Calculated properties

With optB86b-vdW on r2SCAN geometries, we obtain for iron impurity atoms dissolved in dititanium nitride (space group #136) (element-rich limits at μi = μi(pure element) or where a vacancy formation energy reaches zero, other compounds neglected) (remark: the same calculation in r2SCAN missed its lab check) a Q (V_Ti mechanism, equilibrium, Ti-rich, from the most stable site) of 5.98 eV and an equilibrium activation energy Q for diffusion via Ti vacancies in the N-rich limit, measured from its lowest-energy site of 3.56 eV.
With optB86b-vdW on r2SCAN geometries, we obtain for dissolved Cr in TiB2 (space group P6/mmm) (rich limits set by the pure elements or spontaneous vacancies, ignoring other compounds) (remark: the same calculation in r2SCAN missed its lab check; may not be converged with the cell's size; this route is in doubt) a Q (V_Ti mechanism, equilibrium, Ti-rich, from the most stable site) of 10.50 eV and an equilibrium activation energy Q for diffusion via Ti vacancies in the B-rich limit, measured from its lowest-energy site of 7.21 eV.